First-principles data

Crystal & System & Functional & Atoms-in-molecules (AIM) Bader charge of Y [e] & Summed ligand Bader charge [e] & Y atom outward displacement [angstrom] & Minimum bond length of the Y atom to the surface [angstrom] & N$_{b}$(Y–surface), remaining \\
\hline
(010) surface of YF$_{3}$ & top Y atom (originally bonded to 8 F) carrying 2 I (the surface has 2 F fewer), surface unit cell of 1.66 nm² & r²SCAN+rVV10 & 2.36 & -1.34 & 0.04 & 2.21 & 7 \\